DFT results

r2SCAN run on Sc3S2 (R-3m), face: (0 0 1) finished: surface energy of the most stable (001) termination = 1.33 J/m2
r²SCAN+rVV10 run on PbHfO4 (I4_1/a, no. 88) finished: surface energy of the most stable (001) termination = 1.212 J/m2